With DFT (PBE), we obtain for SnSi2O6 (space group C222) a calculated band gap of 3.19 eV. Calculations on BaIn4Sn3 (space group P4/mmm) with DFT-LDA yield a density of states within about 0.2 eV of the Fermi level of 0.478 states/eV per atom.